{"formula": "amorphous Ga2O3", "case": "O atom (bonded to 2 Ga; 2.00 Å from the defect) at interstitial H (charge -1; as a hydroxyl; nearest metals Ga at 2.4 Å, Ga at 2.6 Å, Ga at 3.0 Å, Ga at 3.4 Å and Ga at 3.4 Å)", "xc": "r2SCAN", "remark": "not checked against measurements; a learned potential made the glass; metals trap two of the electrons; includes a lasting rearrangement of the glass; without the cell's charged background, about 0.2 eV higher per unit of positive charge; with the core hole its sign may differ", "initial-state O 1s binding-energy shift (relative to its element's mean in the defect-free film) [eV]": -0.65, "initial-state O 1s binding-energy shift (relative to the same atom without the defect) [eV]": 0.10}